| crystal | system | method | remark | C-Hf distance at the transition state (a bond that the reaction forms) [Å] | Al-F distance at the transition state (a bond that the reaction forms) [Å] | Al-C distance at the transition state (a bond that the reaction breaks) [Å] | F-Hf distance at the transition state (a bond that the reaction breaks) [Å] | lower bound on the transition state's imaginary frequency [cm-1] |
|---|---|---|---|---|---|---|---|---|
| fluorinated monoclinic HfO2(-111), with 18.3 F per nm² | ligand transfer F* + Al(CH3)3 → CH3* + AlF(CH3)2, which hands CH3 to a top Hf atom (originally bonded to 5 F and 3 O), 1.31 nm² cell | r2SCAN+rVV10 | the starting site has a lower form; the surface is metastable, as it has a lower form | 2.27 | 1.76 | 2.78 | 2.12 | 68 |